{"compound": "orthorhombic AuNb₆Pd₅", "space_group": "No. 71", "method": "r²SCAN", "Nb-4d N(E_F) per eV per Nb atom": 0.88, "Pd-4d N(E_F) per eV per Pd atom": 0.28, "Au-5d N(E_F) per eV per Au atom": 0.14}
{"compound": "hexagonal La₂O₂(CN₂) (lanthanum oxycyanamide)", "space_group": "No. 194", "method": "r²SCAN", "band-gap shift per unit pressure [meV/GPa]": 42.3, "computed band-gap deformation potential dE_g/d ln V [eV]": -4.45, "computed rate of change of the minimum vertical gap with the natural logarithm of volume [eV]": -4.33, "bulk modulus under hydrostatic loading [GPa]": 105}